GGA-PBEsol run on Cl5LiSn2 [P1], +3% biaxial strain parallel to (001) finished: hole mass (harmonic mean over directions) = 1.085 m_e, energy relative to the unstrained cell = 1.333 meV/atom, mean in-plane stress, positive in tension = 0.367 GPa
r²SCAN run on BaGa2GeO6 [R3], 33% unlike-species pairs, R3 ordering finished: hole mass (harmonic mean over directions) = 1.512 m_e, energy relative to the R-3 order with 67% unlike pairs = 84.13 meV/atom
MS2 run on Ag4La3O4S4Sb [I4mm] finished: hole mass (harmonic mean over directions) = 1.179 m_e
GGA-PBEsol run on vacancy-ordered double perovskite Rb2PtCl6 [Fm-3m] finished: hole mass (harmonic mean over directions) = 2.587 m_e
LDA run on K2NiF4-type Ba2O4Zr, strained +4.5% in shear between [001] and [100] (remark: doubtful) finished: hole mass (harmonic mean over directions) = 1.490 m_e
GGA-PBEsol run on Ba5Bi2OTe [P4/mmm] finished: hole mass (harmonic mean over directions) = 0.155 m_e, shear modulus (Hill average) = 19.11 GPa, Young's modulus (Hill average) = 48.31 GPa, elastic constant C11 = 66.71 GPa, elastic constant C12 = 20.96 GPa
mTASK run on CsO2Cl [Cmcm] finished: hole mass (harmonic mean over directions) = 2.956 m_e
TASK run on I6Rb2Se [Fm-3m] (remark: doubtful) finished: hole mass (harmonic mean over directions) = 0.961 m_e
LAK run on BaYLiSe3 [P21/m] (remark: doubtful) finished: hole mass (harmonic mean over directions) = 0.899 m_e
TASK run on Ca2Sb2SeSr2 [I4/mmm] finished: hole mass (harmonic mean over directions) = 0.485 m_e
r²SCAN run on CdMg2Se4Zn [I-42m] finished: hole mass (harmonic mean over directions) = 0.407 m_e
LDA run on 15R-silicon carbide, uniaxially strained by +0.8% along [1-100] finished: hole mass (harmonic mean over directions) = 0.635 m_e; vs experiment: unstrained SiC (phase not stated): hole mass = 1 m_e (mean value)
mBJ run on C5N4 [R3c] finished: hole mass (harmonic mean over directions) = 3.211 m_e
GGA-PBEsol run on ordered Ge0.125Si0.875 [Cm], +0.8% biaxial strain parallel to (010) finished: hole mass (harmonic mean over directions) = 0.202 m_e, energy relative to the unstrained cell = 1.601 meV/atom, mean in-plane stress, positive in tension = 1.574 GPa
r²SCAN run on KCO2H [Cmcm], +1% biaxial strain parallel to (100) finished: hole mass (harmonic mean over directions) = 2.486 m_e, median energy of the optical transitions = 12.99 eV, energy relative to the unstrained cell = 0.071 meV/atom, mean in-plane stress, positive in tension = 0.315 GPa
MS1 run on C6H2F4O2 [P2_1/c] (remark: doubtful) finished: hole mass (harmonic mean over directions) = 7.968 m_e
GGA-PBEsol run on AgAlO4Si [I-4] (remark: doubtful) finished: hole mass (harmonic mean over directions) = 4.256 m_e
r²SCAN run on Na2Se4SiZn [I-4], at a pressure of 2 GPa finished: hole mass (harmonic mean over directions) = 0.543 m_e, elastic constant C11 = 80.16 GPa, elastic constant C12 = 33.63 GPa, elastic constant C13 = 34.78 GPa, elastic constant C33 = 32.76 GPa
PBEsol+D3(BJ) run on C12H30I4N2 [C2/m], at a pressure of 6 GPa (remark: doubtful) finished: hole mass (harmonic mean over directions) = 2.180 m_e
r²SCAN run on bismuth indate [Pna2_1], uniaxially strained by -1.6% along [010] finished: hole mass (harmonic mean over directions) = 2.242 m_e, energy relative to the unstrained cell = 1.626 meV/atom, uniaxial stress, positive in tension = -2.132 GPa
GGA-PBEsol run on lithium ytterbium sulfide [R-3m] (remark: 4f levels left out) finished: hole mass (harmonic mean over directions) = 0.787 m_e, shear modulus (Hill average) = 36.17 GPa, Young's modulus (Hill average) = 89.14 GPa, elastic constant C11 = 129.6 GPa, elastic constant C12 = 33.47 GPa
LDA run on Cu2NaSe4V [P-42m] (remark: doubtful) finished: hole mass (harmonic mean over directions) = 0.663 m_e
r²SCAN run on Sc2Se3 [Fddd] finished: hole mass (harmonic mean over directions) = 0.352 m_e
r²SCAN run on Mg2O4S [P2/c] finished: hole mass (harmonic mean over directions) = 0.482 m_e